At the r2SCAN on r2SCAN+rVV10 geometries level, a Si atom (bonded to 4 F, and to Ni of the surface) of intact adsorbed SiF4 on clean NiAl(110) (θ = 1.08 nm⁻²) (remark: partly dissociated, with a bond stretched by over 18%) shows a ground-state q_Bader(Si) of 2.48 e, a final-state Bader charge of Si, including the core-hole charge of 2.21 e and a core-hole-induced increase in the adsorbate's Bader electron count (overestimates CT) of 0.97.

According to HSE06, an N dangling bond (backed by three Ga) near the interface of SiO2 on the polar faces of GaN (1.0 Å into the GaN from interface 2, the N face, (000-1), of GaN against SiO2, total charge 0, reaction: among the atoms of N-H + H′2, a step that breaks H-H and forms N-H and Si-H) (remark: one path at one site in one model; a more direct path may be much lower; not checked against measurements) has an energy of the transition state with respect to a lone neutral passivated site and a free H2 molecule of 2.27 eV.

At the ωB97M-V//r2SCAN+rVV10 level, the etch reaction AlF3(s) + 2 C2H6(g) → AlF(C2H5)2(g) + 2 HF(g) of AlF3 (bulk) (space group R-3c) (remark: only r2SCAN+rVV10 has a lab check's verdict) shows a ΔE_overall per atom removed of 7.13 eV.

At the CCSD(T) with measured sublimation enthalpies level, the reaction Rh(acac)(CO)2(g) + 49/4 O3(g) → Rh(s) + 7 CO2(g) + 5/4 H2(g) + 49/4 O2(g) + 9/4 H2O(g) (acac: acetylacetonate) shows a 298 K reaction enthalpy of -45.77 eV.

At the transition-state theory on r2SCAN+rVV10 level, MoO2Cl2 adsorbed on a full inhibitor layer of (dimethylamino)trimethylsilane (bound by SiMe3(NMe2) → SiC4H12N* + CH3*; 0.9 per nm²) on bare amorphous Al2O3 (1.11 nm² cell) (remark: not checked against measurements; one patch of a glass that a learned potential made; with estimated vibrations) shows an Arrhenius activation energy of molecular desorption at 400 °C of 1.71 eV, a log10 of the pre-exponential for desorption of the adsorbed molecule without reaction, in s⁻¹, at 400 °C of 18.9, a log10 of the molecular desorption rate constant in s⁻¹ at 250 °C of 2.4, a log10 of the molecular desorption rate constant in s⁻¹ at 400 °C of 6.1 and a log10 of the molecular desorption rate constant in s⁻¹ at 550 °C of 8.5.

According to B3LYP-D4/C-PCM, the first intermediate in the cleavage of the Si–O bond of the SiO2 cluster model Si(OH)F2-OSiH3 by H3PO4 in aqueous solution (3 further explicit waters, etchant at 1 mol/L, associative path; at this point: adduct) has a Si–O(leaving group) distance of 1.668 Å.

According to PBEsol on rescaled r2SCAN geometries, interstitial B in Ti2AlC (space group P63/mmc) (most stable site, B next to 3 Al, B taken from α-rhombohedral B) (remark: not checked against measurements) has a solution energy E_sol excluding zero-point energy of 0.29 eV.

At the r2SCAN ΔSCF on r2SCAN+rVV10 geometries level, the hydroxylated (-111) surface of monoclinic HfO2 (2.3 terminal OH/nm², 2.3 bridging OH/nm², 2.3 H2O/nm²) (remark: its lab check passed, but had no case like this) shows an O 1s core-electron binding energy (CEBE) in the slab interior at ~5 Å depth, referred to vacuum and anchored to one measured line of 534.74 eV.

At the PBEsol on r2SCAN+rVV10 geometries level, Y substituting for Hf at the 180° domain wall on (100) in ferroelectric orthorhombic (Pca2_1) HfO2 (tetragonal mode preserved across the wall, polar layers in registry, charge state -1, defect at (0, 0, 0) in the nonpolar parent cell, one defect per 51 Å² of wall, wall motion with O remaining inside its cation tetrahedron) (remark: not checked against measurements; the fixed cell favours places midway through a step; depends on the cell's width; uncorrected for its images' field, which can attract the wall) shows a barrier to the wall stepping through the defect in the more favorable direction of 0.073 eV, a migration barrier for the domain-wall step through the defect, harder direction of 0.074 eV, a ΔE_barrier for the DW to pass the defect, overall, easier direction of 0.389 eV and a largest overall uphill energy for the domain wall to get past the defect, harder of the two directions of 0.393 eV.

According to r2SCAN+rVV10 with HSE06 band edges, a Pd_{i} center in 2H-Se2W (remark: a lower state may be missing; a further charge may be stable) has an only stable charge state q of 0.00 e.

At the r2SCAN+rVV10 level, the reaction O-H* + MoO2Br2 → O-MoOBr2(OH)* on amorphous SiO2 with a methylated surface, used as a model of SiOCH, having 2.8 Si-CH3 and 1.4 OH per square nanometer (1.45 nm² supercell) (remark: not checked against measurements; one patch of a glass that a learned potential made; the slab may have a lower form) shows an adsorbed-product state energy with respect to the isolated reactants of -0.50 eV.

According to LAK on r2SCAN geometries, an O atom (bonded to 3 In and 1 Zn; 3.26 Å from the defect) at an O vacancy (charge +2; the missing O was bonded to 2 In and 2 Zn; nearest metals In at 2.4 Å, Zn at 2.5 Å, Zn at 2.5 Å, In at 2.7 Å and Zn at 3.0 Å) in amorphous In-Ga-Zn oxide (In:Ga:Zn = 5:1:3) (remark: such values missed their lab check; a learned potential made the glass) has a ¹⁷O QCC (C_Q) of 2.07 MHz.

At the B3LYP-D4/C-PCM level, the second transition state in the aqueous oxidation of the Ge-Si bond of Ge(SiH3)2(OH)-SiH3 (a cluster model of SiGe) by H2O2 (3 further explicit waters, etchant at 1 mol/L, multistep oxidation; at this point: Ge-Si breaks) shows a Ge–Si(leaving group) distance of 2.623 Å and a magnitude of the imaginary frequency ν‡ of 154 cm^-1.

At the ωB97M-V//r2SCAN+rVV10 level, ZnEt2 adsorbed on bare anatase TiO2(101) (molecular adsorbate, areal density 0.52 nm⁻²) (remark: not checked against measurements) shows an electronic adsorption energy ΔE_ads, exothermic negative of -0.93 eV.

According to PBE0-D3(BJ)/SMD//B3LYP-D4, the formation of GeH3(OH) and GeFCl(OH)2 from HF and GeCl(OH)2(OGeH3) in aqueous solution (1 M undissociated species in pure water, implicit solvent only) (remark: checked against only a few measurements; the continuum hydrates HF too weakly) has a ΔG_rxn at 25 °C of -17.5 kJ mol⁻¹.

At the ωB97X-D3(BJ) level, gaseous GeCl(OH)⁺ (doublet, cation of: chloro(hydroxo)germanium) shows a zero-point energy of 0.399 eV.

According to r2SCAN, ε-InNi (space group P6/mmm) has a cell length a of 5.218 Å and a unit-cell parameter c of 4.332 Å. In the lab, InNi (P6/mmm) shows a = 5.2, c = 4.34 Å (ε, B35, phase stable below 840 C).

According to RPBE + defect scattering theory, an Ar_{Si} center in CoSi2 (space group Fm-3m) (remark: not checked against measurements) has a dilute-limit defect resistivity per at.% of 16.5 μΩ cm per at.%.

At the r2SCAN+SOC + Boltzmann transport level, Ni3Sb (space group Pmmn) (cell chosen so that a < b) (remark: the same calculation in r2SCAN missed its lab check) shows an electron-phonon resistivity at 295 K along [100] of 9.08 uOhm cm, a ρ_b(295 K), phonon-limited of 15.7 uOhm cm, a phonon-limited electrical resistivity along c at 295 K of 11.9 uOhm cm and an average electrical resistivity over crystal directions at 295 K, phonon scattering only of 11.6 uOhm cm.

At the r2SCAN on HSE06 geometries level, a V_{Ge} center in rutile GeO2 (charge -3, spin 1/2, about C1 symmetry, nucleus: O with 2 Ge at 1.91 to 1.92 Å, with the most spin) shows an e²qQ/h for ¹⁷O of -10.9 MHz and a local spin population from Voronoi analysis of 0.772 electrons.

According to rev-vdW-DF2, one Ca atom on a substrate-free 1H-TaS2 single layer with an isolated S vacancy in the upper atomic plane of S (adsorbed from above, 47-atom sheet supercell) has a φ on the metal-atom side of 4.57 eV.

According to RPBE//r2SCAN+rVV10, the reaction MoO2Cl2 → MoO2Cl* + Cl* (dissociative adsorption) on clean GaN(10-10) (0.99 nm² surface cell) (remark: r2SCAN+rVV10 missed its lab check on barriers; a higher saddle may lie on the way; the saddle covers only a later part of the step; the saddle may be that of another motion) has an activation barrier from the start of the path of 0.54 eV, a ΔE‡ measured from the infinitely separated reactants of -1.40 eV and a reverse barrier of 0.32 eV.

According to ωB97M(2) with measured sublimation enthalpies, the reaction Mo(acac)3(g) + 3/4 (CH3)3CNH2(g) → Mo(s) + 3/4 CH3CN(g) + 27/4 C2H4(g) + 3 CO2(g) (acac: acetylacetonate) (remark: the same calculation in ωB97M-V missed its lab check) has a 298 K reaction enthalpy of 5.64 eV.

According to rev-vdW-DF2 on r2SCAN+rVV10 geometries, the reaction Si-N + NH3 → Si-NH2 + H-N of one molecule with one Si-N bond in SiOCN (amorphous, 11 at% H, model formula Si40O40N18C10H14) (single representative site, bond length 1.77 Å, nearest neighbors 1 O, 2 N and 1 C for the attacked Si and 3 Si for the leaving N, Si–N–Si angles of 107° and 122° with the breaking bond) (remark: not checked against measurements; the glass is a bond-switching model; other bonds change too) has an insertion energy of the intact molecule from the gas phase to a site beside the bond in the empty glass of 1.54 eV.